| Crystal | System | Method | Remark | Result |
|---|---|---|---|---|
| reaction Ru(PhEt)(chd)* → Ru(cyclo[C(CHCH3)CHCHCHCHCH])(chd)* + H* on Ru(0001) | PhEt: ethylbenzene, chd: 1,3-cyclohexadiene | harmonic transition-state theory on rev-vdW-DF2 | this method missed its lab check on barriers | decadic logarithm of the forward rate coefficient in s⁻¹ at 200 °C 11.3; decadic logarithm of the forward rate coefficient in s⁻¹ at 300 °C 11.7; decadic logarithm of the forward rate coefficient in s⁻¹ at 400 °C 12.0; log10 of the reverse reaction rate per site in s⁻¹ at unit coverages and 300 °C -12.4; log10 γ at 300 °C, γ = reaction probability per gas-surface collision 0.0 |
| the reaction HCl* → Cl* + H* on Ir(111) precovered with 6.8 Cl per nm² | 1.03 nm² cell | harmonic transition-state theory on r2SCAN+rVV10//rev-vdW-DF2 | the same calculation in rev-vdW-DF2 missed its lab check on clean surfaces' barriers; an adsorbed state may be short-lived | decadic logarithm of the forward rate coefficient in s⁻¹ at 200 °C 12.5; decadic logarithm of the forward rate coefficient in s⁻¹ at 300 °C 12.4; decadic logarithm of the forward rate coefficient in s⁻¹ at 400 °C 12.4 |